First-principles data

[r2SCAN] Rb5RhSO2 in P4/mmm (remark: doubtful): effective mass of electrons = 4.12 m_e
[r2SCAN+D3(BJ)] C10H6Ga2F4N4 in C2/m, +1.5% uniaxial strain along [001]: effective mass of electrons = 3.09 m_e
[PBEsol+D3(BJ)] C4H12F4O2Se2Sn2 in P-1, -2.4% uniaxial strain along [100] (remark: doubtful: the cell may not be fully relaxed): effective mass of electrons = 1.62 m_e
[rSCAN] NaAlSiTe4 in I-4: effective mass of electrons = 1.77 m_e
[r2SCAN] Pb2HgS2Cl2 in C2/m, +1% biaxial strain in the (001) plane: effective mass of electrons = 0.55 m_e
[PBEsol] Cs4Ag2PBi in Amm2 (remark: doubtful: two programs disagree under PBEsol): effective mass of electrons = 0.35 m_e
[HSE06] rhombohedral Al4C3, +2.25% shear strain between [0001] and [11-20] (remark: doubtful): effective mass of electrons = 0.35 m_e
[r2SCAN+rVV10] CS2 in Cmce, at 1.5 GPa: effective mass of electrons = 1.09 m_e